First-principles data

Pd(111)/SiO2(0001) (quartz type) interface / r2SCAN+rVV10 with HSE06 band edges / Φ_Bn 2.97 eV [observed: Pd on SiO2 (amorphous): Schottky barrier for electrons 4.2 eV (film)]
HgCdTe2(001) [P-4m2] [zincblende (100)] covered by In(001) [I4/mmm] / r2SCAN+rVV10 with HSE06 band edges (remark: this method failed a lab check: a barrier's change between two metals on one substrate) / Φ_Bn -0.0820 eV / Φ_Bp 0.514 eV